Computed values

## α-cristobalite SiO2(101) surface with 4.9 single silanol groups per nm², band of the O-H stretch of OH bonded to Hf and Si (one mode per cell) at the reacting site before the step Hf-O-H* + HfCl4 → Hf-O-HfCl3* + HCl (earlier: HfCl4 binds at O-H and loses Cl as HCl, then H2O replaces the grafted group's Cl with OH, releasing HCl (three times)), computational cell 1.6 nm² in area
rev-vdW-DF2 results
d_avg of the bonds involved in the stretching mode: 0.979 angstrom

## Ge(100)-(2×1), with one OH and one H on each dimer, and every OH on the same side of the row, band of the symmetric Mo-O stretch of O bonded to Mo (one mode per cell) at the reacting site after the step O-H* + MoO2Cl2 → O-MoO2Cl* + HCl, 1.3 nm² cell
rev-vdW-DF2 results
remark: the product may have lower forms
d_avg of the bonds involved in the stretching mode: 1.704 angstrom

## hydroxyl-covered (0001) face of alpha-Al2O3 with 15.3 bridged OH groups/nm², band of the O-H stretch of weakly hydrogen-bonded OH bonded to two Al (3 modes per cell) at the reacting site after the step O-H* + HfCl4 → O-HfCl3* + HCl, computational cell 1.4 nm² in area
r2SCAN+rVV10 results
remark: the product may have lower forms
d_avg of the bonds involved in the stretching mode: 0.964 angstrom
Cartesian force constant of the bonded pair projected onto the bond axis: 47.5 eV/Å²
H···Cl hydrogen bond distance: 2.30 angstrom

## chlorine-covered 2×1 silicon (001) surface, band of the Ge-Cl stretch of Cl bonded to Ge (one mode per cell) at the reacting site before the step GeH4(g) + Cl* → GeH3* + HCl(g) (at a surface Ge atom next to Si), computational cell 2.4 nm² in area
rev-vdW-DF2 results
d_avg of the bonds involved in the stretching mode: 2.183 angstrom

## β-Si3N4(0001) with 6.0 NH2/nm² and 6.0 NH/nm², band of the symmetric N-H stretch of weakly hydrogen-bonded NH2 bonded to Si (one mode per cell) at the reacting site after the step N-H* + SiH3(NiPr2) → N-SiH3* + HNiPr2, computational cell 1.5 nm² in area
DFT (PBEsol) results
remark: the product may have lower forms
d_avg of the bonds involved in the stretching mode: 1.023 angstrom

## hydroxylated m-HfO2(-111) (2.3 terminal OH and 2.3 μ-OH per nm²), band of the antisymmetric Mo-O stretch of O bonded to Hf and Mo (mixed with the bend of OH bonded to two Hf; 3 modes per cell) at the reacting site after the step O-H* + MoO2Cl2 → O-MoO2Cl* + HCl, computational cell 1.3 nm² in area
rev-vdW-DF2 results
remark: the product may have lower forms
d_avg of the bonds involved in the stretching mode: 1.783 angstrom

## clean Ru(0001), band of the symmetric N-H stretch of NH2 bonded to N and Ru (one mode per cell) at the reacting site after the step N2H4 → NHNH2* + H* (N2H4 dissociates at a bond to H), computational cell 1.0 nm² in area
rev-vdW-DF2 results
remark: the product may have lower forms
d_avg of the bonds involved in the stretching mode: 1.031 angstrom

## clean Si0.5Ge0.5(001)-2×1, band of the Si-Ge stretch of GeH3 bonded to Si (mixed with the motion of the slab's own bonds; one mode per cell) at the reacting site after the step GeH4(g) → GeH3* + H* (at the two atoms of one dimer (bare Si and bare Si)), computational cell 2.5 nm² in area
rev-vdW-DF2 results
remark: the product may have lower forms
d_avg of the bonds involved in the stretching mode: 2.387 angstrom

## (0001) surface of GaN with three quarters of the outermost gallium atoms bonded to OH and the remainder to H2O, band of the O-H stretch of OH bonded to Ga (3 modes per cell), computational cell 1.0 nm² in area
rev-vdW-DF2 results
remark: the slab has an unscreened polarization field
d_avg of the bonds involved in the stretching mode: 0.976 angstrom